At the r2SCAN, of the electrons alone, at long wavelengths level, Pb2BeSi2O7 (P-421m) shows a birefringence Δn of 0.062 and an index of refraction of 1.956.
According to HSE06, of the electrons alone, at long wavelengths, calcium magnesium tungstate (#146) has a birefringence Δn of 0.016 and an index of refraction of 1.954.